First-principles data

| crystal | space group | functional | result | observed |
|---|---|---|---|---|
| Ga8Te2Se3S3 | P3m1, No. 156 | PET-OMat-S+D3(BJ) (machine-learned potential) | G_Hill 18.68 GPa; VRH-averaged elastic modulus E 46.58 GPa; C11 86.74 GPa; C12 24.06 GPa; C13 11.00 GPa; C33 37.52 GPa | - |
| Ti2Ta2NbRu5 | P4/mmm, No. 123 | SevenNet-0 (machine-learned potential) | G_Hill 32.65 GPa; VRH-averaged elastic modulus E 93.52 GPa; C11 262.0 GPa; C12 207.0 GPa; C13 214.5 GPa; C33 266.2 GPa | - |
| GePbC2 | P-6m2, No. 187 | DFT-LDA | G_Hill 39.20 GPa; VRH-averaged elastic modulus E 100.3 GPa; C11 336.2 GPa; C12 176.9 GPa; C13 13.46 GPa | - |
| PbSiO4 | F-43m | SevenNet-0 (machine-learned potential) | G_Hill 11.72 GPa; VRH-averaged elastic modulus E 32.92 GPa; C11 65.43 GPa; C12 53.19 GPa; C44 18.08 GPa; ν (Hill average) 0.404 | - |
| Hf5TaN6 | P2/m, No. 10 | PET-OMat-S (machine-learned potential) | G_Hill 125.5 GPa; VRH-averaged elastic modulus E 325.6 GPa; ν (Hill average) 0.297; polycrystalline P-wave velocity 5.586 km s⁻¹; isotropic aggregate V_S 3.000 km s⁻¹; Debye characteristic temperature from elastic data 442.0 K | - |
| Al4PAs2Sb | Cm | PET-OMAD-S (machine-learned potential) | G_Hill 33.92 GPa; VRH-averaged elastic modulus E 86.73 GPa; ν (Hill average) 0.278; empirical Vickers hardness estimate 5.123 GPa; polycrystalline P-wave velocity 5.535 km s⁻¹; isotropic aggregate V_S 3.068 km s⁻¹ | - |
| CoZnO2 | P-4m2, No. 115 | rigid-ion Morse (force field) | G_Hill 35.27 GPa; VRH-averaged elastic modulus E 97.27 GPa | - |
| CdZn3O4 | Cm, No. 8 | MACE-MPA-0 (machine-learned potential) | G_Hill 31.45 GPa; VRH-averaged elastic modulus E 86.38 GPa; ν (Hill average) 0.373; polycrystalline P-wave velocity 5.204 km s⁻¹; isotropic aggregate V_S 2.339 km s⁻¹; Debye characteristic temperature from elastic data 330.2 K | - |
| Sc2PBr | P4/mmm, No. 123 | PET-MAD-S 1.6 (machine-learned potential) | G_Hill 19.06 GPa; VRH-averaged elastic modulus E 53.05 GPa; highest zone-center phonon frequency of the computed cell 205.1 1/cm | - |
| GeSnSSe | R3m, No. 160 | SevenNet-l3i5 (machine-learned potential) | G_Hill 13.77 GPa; VRH-averaged elastic modulus E 36.19 GPa; C11 69.25 GPa; C12 28.06 GPa; C13 27.65 GPa; C33 27.82 GPa | - |
| Sn5Ge4Si | R3m, No. 160 | SevenNet-l3i5 (machine-learned potential) | G_Hill 16.67 GPa; VRH-averaged elastic modulus E 44.87 GPa; C11 71.19 GPa; C12 36.57 GPa; C13 36.07 GPa; C33 77.21 GPa | - |
| YScN2 | P4/mmm, No. 123 | DFT (PBE) | G_Hill 132.6 GPa; VRH-averaged elastic modulus E 317.1 GPa; C11 351.3 GPa; C12 78.08 GPa; C13 89.62 GPa; C33 345.9 GPa | - |
| AlAs | Pa-3 | MACE-MPA-0 (machine-learned potential) | G_Hill 34.55 GPa; VRH-averaged elastic modulus E 87.51 GPa; E − E_WZ 146.9 meV/atom; ν (Hill average) 0.266; empirical Vickers hardness estimate 5.218 GPa; polycrystalline P-wave velocity 5.289 km s⁻¹ | AlAs (F-43m): shear modulus = 42.4 GPa, Young's modulus = 116 GPa, Poisson's ratio = 0.27, Knoop hardness = 490 kgf/mm², or 4.81 GPa, longitudinal speed of sound = 5.7 km/s (approximate, derived from GaAs/AlAs superlattice line frequencies with elastic model, along growth axis, Raman folded acoustic phonons) |
| Cr3FeAs4 | P2/m, No. 10 | PET-OMat-S (machine-learned potential) | G_Hill 42.16 GPa; VRH-averaged elastic modulus E 110.6 GPa | - |
| SnGeSi2O8 | Cmm2, No. 35 | MACE-MPA-0+D3(BJ) (machine-learned potential) | G_Hill 149.2 GPa; VRH-averaged elastic modulus E 371.7 GPa | - |
| Ti2Hf2VN5 | I4mm, No. 107 | PET-OMat-S (machine-learned potential) | G_Hill 140.2 GPa; VRH-averaged elastic modulus E 355.2 GPa; C11 451.6 GPa; C12 198.6 GPa; C13 124.8 GPa; C33 485.1 GPa | - |